With PET-OMat-S (machine-learned potential), we obtain for a neutral missing Pt atom (v_Pt) (site 3 of 6) in Ir2Pt6GeSi7 [Pm] (32-atom supercell, elemental reference states) a defect formation energy of 1.5 eV.
With r²SCAN, we obtain for Fr3Ag3Sb2 [R-3m] a volume of 39 A^3/atom.
With r2SCAN+SOC, we obtain for Al substituting for Ga (site 2 of 3) in La2Zn3Ga4Sn [C222] (1 in 12) a substitution energy of 0.2 eV.
With HSE06+D3(BJ), we obtain for As substituting for Ta (site 2 of 2) in 6R-TaS2 [R3m] (1 in 8) a substitution energy of 4.5 eV.